Simulation summary

We ran BLYP on Ir_V in high-pressure δ-V2O5 (site fraction 1/8) and found that its net spin moment of the cell is 2 μB and its largest spin moment on one atom is 0.825 μB.

When a (101)-oriented BaFe2Si2 surface (space group I4/mmm, No. 139) (d_slab = 11.4 Å) is calculated with DFT-LDA (remark: doubtful: the result may owe much to the strain of another method's geometry), the net magnetic moment is 0.58 μB/atom.